{"formula": "Zn₂SSe", "sg": "Cm, No. 8", "xc": "Stillinger-Weber (force field)", "relative energy vs. Pm ordering [meV/atom]": -0.692}